Formula & Method & Longitudinal (P-wave) modulus fed into AMSET [GPa] \\
\hline
cubic antiperovskite Ca$_{3}$SbN & strained cells' stresses (r2SCAN) & 135 \\